Computed values

[PET-OMAD-S (machine-learned potential)] SiGe₂N₄ (P2₁/m): atomic volume = 11.7 A^3/atom